First-principles data

CaF<sub>9</sub>K<sub>3</sub>Mg<sub>2</sub> (space group No. 164) by DFT-r2SCAN -> shortest Mg–F distance 1.97 Å, shortest Ca–F distance 2.20 Å, shortest K–F distance 2.88 Å
AgNi6S8 (space group R-3) by DFT-r2SCAN -> shortest Ni–S distance 2.21 Å, shortest Ag–S distance 2.43 Å
CuGaNbZn (space group No. 47) by DFT-r2SCAN -> shortest Cu–Zn distance 2.70 Å, shortest Nb–Ga distance 2.70 Å
CdCl<sub>6</sub>KPd (space group No. 5) by r²SCAN+rVV10 -> shortest Pd–Cl distance 2.33 Å, shortest Cd–Cl distance 2.55 Å, shortest K–Cl distance 3.07 Å
BiCo<sub>3</sub>O<sub>8</sub> (space group No. 12) by r²SCAN+U -> shortest Co–O distance 1.86 Å, shortest Bi–O distance 2.15 Å
K<sub>2</sub>PuSbTe<sub>4</sub> (space group No. 10) by r²SCAN+rVV10 -> shortest Sb–Te distance 3.10 Å, shortest Pu–Te distance 3.14 Å, shortest K–Te distance 3.48 Å
Ag<sub>3</sub>Ba (space group No. 166) by DFT-r2SCAN -> NN Ag–Ag separation 2.80 Å, shortest Ba–Ag distance 3.33 Å
AlCa<sub>3</sub>Cu<sub>2</sub>Ni<sub>6</sub> (space group No. 166) by DFT-r2SCAN -> shortest Ni–Cu distance 2.45 Å, shortest Ni–Al distance 2.49 Å, shortest Ca–Ni distance 2.87 Å, shortest Ca–Cu distance 2.95 Å
CrPtTi<sub>2</sub> (space group No. 225) by DFT-r2SCAN -> shortest Ti–Cr distance 2.66 Å, shortest Ti–Pt distance 2.66 Å
AlGeY (space group No. 187) by DFT-r2SCAN -> shortest Al–Ge distance 2.43 Å, shortest Y–Al distance 3.16 Å
AsInNi<sub>2</sub> (space group No. 57) by DFT-r2SCAN -> shortest Ni–As distance 2.34 Å, shortest Ni–In distance 2.63 Å
Ag<sub>4</sub>Ca<sub>5</sub>Rh (space group No. 123) by DFT-r2SCAN -> shortest Ca–Rh distance 3.00 Å, shortest Ca–Ag distance 3.16 Å
As<sub>8</sub>Pd<sub>3</sub>Rh (space group No. 148) by DFT-r2SCAN -> NN As–As separation 2.41 Å, shortest Rh–As distance 2.46 Å, shortest Pd–As distance 2.51 Å
Ba3Cd2Sb4 (space group C2/m) by r²SCAN+rVV10 -> NN Sb–Sb separation 2.82 Å, shortest Cd–Sb distance 2.92 Å, shortest Ba–Sb distance 3.45 Å
US4Cl (space group P-1) by r²SCAN+rVV10 -> NN S–S separation 2.03 Å, shortest U–S distance 2.69 Å, shortest U–Cl distance 2.89 Å
Hf2Rh (space group I4/mmm) by DFT-r2SCAN -> shortest Hf–Rh distance 2.82 Å